First-principles data

formula  case  method  r_min(Mg–O), leaving ligand, reactant [angstrom]  upper end of the range of Mg–O distances to the leaving ligand in the optimized reactant structure [angstrom]  overall Wiberg-Mayer bond order between the leaving ligand and the rest of the complex  net Bader charge on the leaving group in the reactant [e]  vertical bond dissociation energy, electronic energy only [kJ mol⁻¹]
the gas-phase reaction Mg(mmp)2 → Mg(mmp) + mmp  mmp: 1-methoxy-2-methyl-2-propoxo  PBE0-D3(BJ)  1.873  2.072  0.34  -0.88  495